## bare Rh(111), surface Rh atom (bonded to 9 Rh, and to O of the adsorbate; 0.1 Å above the adsorbate-free surface's top heavy atom) beside intact adsorbed EtOH, coverage 1.01 per nm²
r2SCAN ΔSCF on r2SCAN+rVV10 geometries results
EB(Rh 3d5/2) (EF = 0, calibrated to one experimental line): 307.02 eV
Rh 3d5/2 BE shift from the substrate signal: -0.20 eV
ΔBE_initial(Rh 3d5/2) vs. substrate peak: -0.33 eV
relaxation contribution to the Rh 3d5/2 chemical shift with respect to the substrate peak: 0.13 eV